{"formula": "Co1 Fe2 Ni2 Pd2", "sg": "Pm", "xc": "PBEsol", "magnetic moment [Bohr magnetons per atom]": 1.31}